According to r2SCAN with spin–orbit coupling, trigonal MnIn(BF₄)₂ (P3̄m1, No. 164) has a m_orb(Mn) for M ∥ c of 0.001 Bohr magnetons, a m_orb(In) for M ∥ c of 0.004 Bohr magnetons, a m_L(Mn) with spins along the a direction of 0.003 Bohr magnetons and a m_L(In) with spins along the a direction of -0.071 Bohr magnetons.
According to r2SCAN with spin–orbit coupling, tetragonal FeRh₄Al₅ (P4/mmm, No. 123) has a m_orb(Fe) for M ∥ c of 0.017 Bohr magnetons and a m_L(Fe) with spins along the a direction of 0.015 Bohr magnetons.
According to r2SCAN with spin–orbit coupling, Hf2ZrTaCo8 (R3m) has a m_orb(Zr) for M ∥ c of -0.040 Bohr magnetons, a m_orb(Ta) for M ∥ c of 0.051 Bohr magnetons, a m_L(Zr) with spins along the a direction of -0.033 Bohr magnetons and a m_L(Ta) with spins along the a direction of 0.042 Bohr magnetons.
At the r2SCAN with spin–orbit coupling level, orthorhombic ScMnFe (Imma, No. 74) shows a m_orb(Mn) for M ∥ c of 0.010 Bohr magnetons, a m_orb(Fe) for M ∥ c of 0.050 Bohr magnetons, a μ_orb of Mn (spins ∥ b) of 0.008 Bohr magnetons and a μ_orb of Fe (spins ∥ b) of 0.046 Bohr magnetons.
At the r2SCAN with spin–orbit coupling level, ZrCrAl6 (P4/mmm) shows a m_orb(Cr) for M ∥ c of -0.006 Bohr magnetons, a m_L(Zr) with spins along the a direction of -0.005 Bohr magnetons and a m_L(Cr) with spins along the a direction of -0.005 Bohr magnetons.
According to r2SCAN with spin–orbit coupling, monoclinic Y₂WCrSi₂C (Cm, No. 8) has an orbital moment of W with magnetisation in the [0.12 0 1] direction of -0.009 Bohr magnetons, an orbital moment of Cr with magnetisation in the [0.12 0 1] direction of -0.009 Bohr magnetons, a μ_orb of W (spins ∥ b) of -0.009 Bohr magnetons and a μ_orb of Cr (spins ∥ b) of -0.016 Bohr magnetons.
At the r2SCAN with spin–orbit coupling level, NaLiTcF6 (P-31c) shows a m_orb(Tc) for M ∥ c of -0.055 Bohr magnetons, a m_orb(F) for M ∥ c of 0.003 Bohr magnetons, an orbital magnetic moment of technetium with spins along [1 1̄ 0] of -0.050 Bohr magnetons and an orbital magnetic moment of fluorine with spins along [1 1̄ 0] of 0.003 Bohr magnetons.
At the r2SCAN with spin–orbit coupling level, rhombohedral Zr₂FeZn₃ (R3̄m, No. 166) shows a m_orb(Zr) for M ∥ c of -0.024 Bohr magnetons, a m_orb(Fe) for M ∥ c of 0.058 Bohr magnetons, a m_L(Zr) with spins along the a direction of -0.020 Bohr magnetons and a m_L(Fe) with spins along the a direction of 0.057 Bohr magnetons.